Computed values

crystal; system; functional; remark; result
Ruddlesden-Popper Sr5Zr4O13; stress-free, space group Cmc21; r²SCAN+rVV10; not checked against measurements; "fractional contribution of oxygen to the valence band edge 0.95; Zr weight at the conduction band minimum (CBM) 0.84; Sr weight at the conduction band minimum (CBM) 0.11; O weight at the conduction band minimum (CBM) 0.06"
Nd-doped anatase TiO2 with 1 Nd on the Ti sublattice and 1 H at interstitial sites per 16 f.u.; lowest-energy configuration found, zero stress, space group Pm; r²SCAN+rVV10; "not checked against measurements; 4f levels left out"; "fractional contribution of oxygen to the valence band edge 0.96; Ti weight at the conduction band minimum (CBM) 0.96"